Simulation summary

crystal, space group, system, method, remark, result
ScSbSe2Te, No. 160, -, DFT (LDA), -, directional harmonic mean hole mass ⟨1/mh*⟩⁻¹ 0.521 m₀
barium sulfite, No. 62, -, DFT-PBEsol, -, directional harmonic mean hole mass ⟨1/mh*⟩⁻¹ 3.309 m₀
InAlO3, No. 160, -, WC, doubtful, directional harmonic mean hole mass ⟨1/mh*⟩⁻¹ 1.469 m₀
BiSbSe2Te, No. 12, "freestanding sheet, layer count 2", PBE+D3(BJ), -, directional harmonic mean hole mass ⟨1/mh*⟩⁻¹ 0.320 m₀
rhombohedral tungsten disulfide, -, "freestanding sheet, 1-layer slab", DFT-PBEsol, -, directional harmonic mean hole mass ⟨1/mh*⟩⁻¹ 0.413 m₀
ZrSnS4, No. 74, -, DFT (LDA), doubtful: the gap is so narrow that the bands may be inverted, directional harmonic mean hole mass ⟨1/mh*⟩⁻¹ 0.582 m₀
YIn2Ga3N6, No. 157, -, DFT-PBEsol, doubtful, directional harmonic mean hole mass ⟨1/mh*⟩⁻¹ 2.086 m₀
SnGeSi4O12, No. 5, -, WC, -, directional harmonic mean hole mass ⟨1/mh*⟩⁻¹ 3.247 m₀
YAl3P4, Cm, -, DFT-PBEsol, -, directional harmonic mean hole mass ⟨1/mh*⟩⁻¹ 1.083 m₀
ordered InSe0.5S0.5, No. 164, -, PBE+D3(BJ), -, directional harmonic mean hole mass ⟨1/mh*⟩⁻¹ 0.191 m₀; Hill shear modulus 15.73 GPa; Hill-averaged Young's modulus 40.14 GPa; stiffness matrix element C11 69.04 GPa; stiffness matrix element C12 23.27 GPa
CsPbBrCl2 perovskite, No. 123, -, DFT (LDA), -, directional harmonic mean hole mass ⟨1/mh*⟩⁻¹ 0.183 m₀
Bi2Sb2SeS3Te2, No. 6, -, PBE+D3(BJ), doubtful, directional harmonic mean hole mass ⟨1/mh*⟩⁻¹ 0.383 m₀